Simulation summary

formula & system & theory & remark & result \\
\hline
argutite (GeO$_{2}$) & Nb$_\text{Ge}$ center, charge +1, atom: O with 2 Ge at 1.89 Å and 1 Nb at 1.97 Å, 2.0 Å from the defect & HSE06 ΔSCF on r2SCAN geometries & such values missed their lab check & binding-energy shift of the O 1s photoemission peak from its position in the defect-free material 0.48 eV \\
Cl on O's site in amorphous Ga-Zn oxide (Ga:Zn = 2:1) & at an O site originally bonded to Ga at 1.85 Å, Ga at 2.03 Å, Zn at 2.12 Å, Zn at 2.15 Å & HISS & a learned potential made the glass; not checked against measurements; one site in one model & energy of the oxygen vacancy filling reaction with half a molecule of Cl$_{2}$ (defect charge 0 unfilled and +1 filled, Fermi level at the conduction band minimum, negative if favoured) -1.64 eV; energy of the oxygen vacancy filling reaction with half a molecule of Cl$_{2}$ (defect charge +2 unfilled and +1 filled, Fermi level at the conduction band minimum, negative if favoured) -2.94 eV \\